GGA-PBEsol run on Al3Ga2Sb2As3 [Cm], -1% biaxial strain in the (001) plane (remark: without LO-TO splitting) finished: highest zone-center phonon frequency = 356 cm-1
MACE-MPA-0 (machine-learned potential) run on Co₃Ga [Fm-3m] finished: lowest optical phonon at the zone centre (negative if imaginary) = 145.8 cm⁻¹
r²SCAN run on MgPbZnSnTe4 [P2/m] finished: volume = 29 Å³/atom
LMBJ run on MgHgS₂ [R3m] finished: hole mass (harmonic mean over directions) = 0.511 m_e
r²SCAN run on Nb₃TiCN₂ [Immm] finished: electron-phonon coupling constant λ = 0.802, electrons' mean free path at 300 K = 2.653 nm
SevenNet-l3i5 (machine-learned potential) run on Ca₄Ga₆O₁₃ [I-43m] finished: formation energy = -2.3 eV/atom
PET-OMAD-S+D3(BJ) (machine-learned potential) run on TiSi₂C₃ [P3m1], at 15 GPa finished: volume = 10 Å³/atom
r²SCAN run on KSnAs [P3m1] finished: hole mass (harmonic mean over directions) = 0.382 m_e
GGA-PBEsol run on Nb₄B₂SnP [P-6m2] finished: lowest optical phonon at the zone centre (negative if imaginary) = 91.77 cm⁻¹, resistivity from phonons at 300 K (in the basal plane) = 22.43 μΩ cm, resistivity from phonons at 300 K (along c) = 22.28 μΩ cm, electron-phonon coupling constant λ = 0.253, electrons' mean free path at 300 K = 8.916 nm
r²SCAN run on CaPdSb₂O₆ [R3], on the lattice of CaPdBi2O6 finished: lowest optical phonon at the zone centre (negative if imaginary) = 82.82 cm⁻¹, mean electronic relative permittivity = 6.108, long-wavelength refractive index (mean over directions) = 2.471
HISS run on MgGd₃O [R-3m] finished: volume = 24 Å³/atom
r2SCAN+D3(BJ) run on CuAlGaS₃Br [Cm] (remark: doubtful: it includes the strain energy of another functional's geometry) finished: energy of mixing from CuGa2S3Br and CuAl2S3Br in the Cm structure = -3.245 meV/atom
HSE run on Ti₃Cu [Fm-3m] finished: bulk modulus = 112 GPa
r²SCAN run on tetragonal double perovskite Sr₂CdWO₆, at 6 GPa finished: calculated band gap = 3.5 eV
r²SCAN run on Ru₂AlCu [R-3m] finished: density of states within about 0.2 eV of the Fermi level = 0.939 states/eV per atom, mean Fermi velocity = 2.672 10⁵ m/s
GGA-PBEsol run on Au₃VSSe₃ [R3m], on the lattice of Ag3VSSe3 (remark: without LO-TO splitting) finished: highest zone-center phonon frequency = 367 cm-1
r²SCAN run on Cd₂Hg₄SeS₅ [Cm] finished: density = 6.642 g/cm³, mean distance to the nearest neighbour = 2.560 Å, lattice constant a = 7.295 Å, lattice constant b = 12.63 Å, lattice constant c = 6.875 Å, β of the conventional cell = 90.01 °
HSE run on BeZn₄S₅ [I-4m2], +1.2% biaxial strain in the (001) plane finished: lowest optical phonon at the zone centre (negative if imaginary) = 73.36 cm⁻¹
GGA-PBEsol run on Hf₂GeTiO₈ [Cmm2], on the lattice of Hf2ZrTiO8 (remark: without LO-TO splitting) finished: highest zone-center phonon frequency = 724 cm-1
DFT-LDA run on CoPt4Ni [P4/mmm], +1.5% uniaxial strain along [100] finished: net magnetic moment = 0.6 μB/atom
SevenNet-l3i5 (machine-learned potential) run on Sc6CoO12 [R-3] finished: volume = 11 Å³/atom
PET-MAD-S 1.6 (machine-learned potential) run on RbKS [F-43m] (remark: without LO-TO splitting) finished: highest zone-center phonon frequency = 156 cm-1
Stillinger-Weber (force field) run on Cd5SSe3Te [R3m], at 4 GPa (remark: without LO-TO splitting) finished: highest zone-center phonon frequency = 372 cm-1
GGA-PBEsol run on In₂GaTe₃ [P-3m1], +2% biaxial strain in the (0001) plane, other dimensions held finished: resistivity from phonons at 300 K (in the basal plane) = 31.21 μΩ cm, resistivity from phonons at 300 K (along c) = 31.27 μΩ cm, electron-phonon coupling constant λ = 0.723, electrons' mean free path at 300 K = 4.936 nm
r²SCAN run on RhCu3 [P-6m2] finished: resistivity from phonons at 300 K (in the basal plane) = 7.705 μΩ cm, resistivity from phonons at 300 K (along c) = 10.04 μΩ cm, electron-phonon coupling constant λ = 0.373, electrons' mean free path at 300 K = 10.47 nm
DFT-LDA run on V₂Cr₃ [I4/mmm], +1% biaxial strain in the (110) plane, other dimensions held finished: density of states within about 0.2 eV of the Fermi level = 0.633 states/eV per atom, energy relative to the unstrained cell = 4.026 meV/atom, mean in-plane stress, positive in tension = 5.622 GPa
DFT-LDA run on Te₃SeO₈ [Pm] (remark: doubtful: it includes the strain energy of another functional's geometry) finished: formation energy = -1.1 eV/atom
HSE run on NiGaO₃ [P6₃/mmc], -1% biaxial strain in the (11-20) plane finished: largest spin moment on one atom = 1.004 μB, energy relative to the unstrained cell = -33.54 meV/atom, mean in-plane stress, positive in tension = 2.233 GPa
GGA-PBEsol run on K₂NaBr₃ [Immm] finished: static dielectric constant = 8
GGA-PBEsol run on In₅As₄Sb [R3m], +0.75% uniaxial strain along [11-20] finished: energy relative to the unstrained cell = 0.247 meV/atom, uniaxial stress, positive in tension = 0.427 GPa
HSE06+D3(BJ) run on InS [R-3m], -3% biaxial strain in the (0001) plane, other dimensions held finished: calculated smallest direct gap = 2.122 eV; vs expt.: unstrained InS (β, orthorhombic): smallest direct gap = 2.58 eV
MACE-MPA-0+D3(BJ) (machine-learned potential) run on Sr₂AlNbO₆ [I4/m] finished: formation energy = -3.2 eV/atom